Computed values

| compound | symmetry | method | atomic volume [Å3/atom] |
|---|---|---|---|
| Th3Ni8Ge8 | I4/mmm | r2SCAN meta-GGA | 15.8 |
| K6FeSi8 | P-1 | r2SCAN meta-GGA | 30.4 |
| stannite Ag2CdGeSe4 | I-42m | r2SCAN+rVV10 | 26.0 |
| orthorhombic Ge2Mo3Si4 | Immm | r2SCAN meta-GGA | 13.9 |
| rhombohedral Hf3Mg2N | R3m | r2SCAN meta-GGA | 19.1 |
| CaTaN2 | R-3m | r2SCAN+rVV10 | 11.9 |
| RbNa7(C2O4)4 | P1 | r2SCAN+rVV10 | 12.0 |
| orthorhombic AlGaLiO6Sb | Pna21 | r2SCAN+rVV10 | 10.0 |
| orthorhombic RbS3Sb | Pbcm | r2SCAN+rVV10 | 30.5 |
| cubic SbTe3Tl3 | P213 | r2SCAN+rVV10 | 34.6 |
| Ag2CdSiS4 | P21 | r2SCAN meta-GGA | 22.3 |
| monoclinic ordered K0.25Na0.75GaTe2 | Cc | r2SCAN+rVV10 | 31.8 |
| CsPaN2 | R-3m | r2SCAN+rVV10 | 19.9 |
| rhombohedral ordered Mg0.4Zn0.6Te0.2S0.8 | R3m | r2SCAN meta-GGA | 22.6 |
| trigonal Cs2F4GdH2Na | P-3m1 | r2SCAN meta-GGA | 19.1 |
| tetragonal La5RhTe4 | P-42m | r2SCAN+rVV10 | 32.6 |